According to HSE06 on r2SCAN geometries, an O atom (bonded to 1 In, 1 Ga and 2 Zn; 3.55 Å from the defect) at interstitial H (charge -1; as H on metal; nearest metals Ga at 1.6 Å, Ga at 2.6 Å, In at 2.7 Å, Zn at 2.9 Å and Ga at 3.0 Å) in amorphous InGaZnO4 (remark: such values missed their lab check; a learned potential made the glass; usually not the lowest form at this charge) has a NQCC C_Q for ¹⁷O of 3.85 MHz.